Computed values

Calculations on IrGe$_{2}$ (C2/m) with revTPSS yield an electronic density of states near the Fermi level (within about 0.2 eV) of 0.323 states/eV per atom.
Calculations on CoGaGe (P4/nmm) (-1.2% biaxial strain in the (001) plane) with LDA yield an electronic density of states near the Fermi level (within about 0.2 eV) of 0.578 states/eV per atom.
With MS1, we obtain for NiV$_{2}$TiSi$_{2}$ (R$\bar{3}$m) (-4.5% biaxial strain in the (0001) plane) (remark: doubtful: the average over energy may be far from the value at the Fermi level itself, and can even change the other way) an electronic density of states near the Fermi level (within about 0.2 eV) of 0.740 states/eV per atom.
Calculations on PtMnGe (P6$_{3}$/mmc) with LDA yield an electronic density of states near the Fermi level (within about 0.2 eV) of 0.687 states/eV per atom, an electron spin polarization in an energy window around E$_{F}$ of -18.33 %, a maximum site-projected spin moment of 3.088 μB and a m$_{L}$ (most magnetic element) of 0.019 μB.